Simulation summary

r²SCAN run on wurtzite-structure ZnO with 8.33% of its cation sites occupied by Be, (0001) film, +2% epitaxial strain, one Zn44Be4O48 SQS supercell (remark: not checked against measurements) finished: electromechanical coupling factor kt² = 11.9 %
GGA-PBEsol run on wurtzite AlN in which Ca replaces 6.25% of the cations and 2.08% of the N sites are left vacant for charge compensation, fully relaxed Al45Ca3N47 supercell, one special quasi-random structure (remark: the same calculation in r2SCAN+rVV10 missed its lab check) finished: electromechanical coupling factor kt² = 17.2 %
LDA run on wz-AlN:Mg,Ta with 16.7% Mg and 8.33% Ta as percentages of all cation sites, (0001) film, 0% epitaxial strain, one Al36Mg8Ta4N48 SQS supercell (remark: the same calculation in r2SCAN+rVV10 missed its lab check) finished: electromechanical coupling factor kt² = 13.3 %
HSE run on wurtzite-structure AlN with 4.17% of its cation sites occupied by Sb, fully relaxed Al46Sb2N48 supercell, one special quasi-random structure (remark: the same calculation in r2SCAN+rVV10 missed its lab check) finished: electromechanical coupling factor kt² = 3.5 %
HSE run on wz-ZnO:Na,Al with 16.7% Na and 16.7% Al as percentages of all cation sites, fully relaxed Zn32Na8Al8O48 supercell, one special quasi-random structure (remark: not checked against measurements) finished: electromechanical coupling factor kt² = 6.5 %
LDA run on wurtzite-structure AlN with 8.33% of its cation sites occupied by Gd, (0001) film, 0% epitaxial strain, one Al44Gd4N48 SQS supercell (remark: the same calculation in r2SCAN+rVV10 missed its lab check) finished: electromechanical coupling factor kt² = 9.3 %
r²SCAN run on wurtzite-structure GaN with 41.7% of its cation sites occupied by Lu, fully relaxed Ga28Lu20N48 supercell, one special quasi-random structure (remark: not checked against measurements) finished: electromechanical coupling factor kt² = 12.0 %
HSE run on wurtzite-type Al0.67Sc0.33N doped with calcium on 2.08% of the cation sites and oxygen on 2.08% of the anion sites, fully relaxed Al31Sc16CaN47O supercell, one special quasi-random structure (remark: the same calculation in r2SCAN+rVV10 missed its lab check) finished: electromechanical coupling factor kt² = 24.3 %